DFT results

| Crystal | Space group | Case | Theory | Unit-cell parameter a [angstrom] | Cell length c [angstrom] | ⟨d⟩ from the doped site to its 4 NNs [angstrom] | Relative change in mean atomic volume [%] |
|---|---|---|---|---|---|---|---|
| Cs$_2$PtH$_4$ | P4$_2$/mnm | Fe at the Pt position, substituted fraction x = 1/4 | r2SCAN | 6.178 | 8.822 | 1.624 | -0.052 |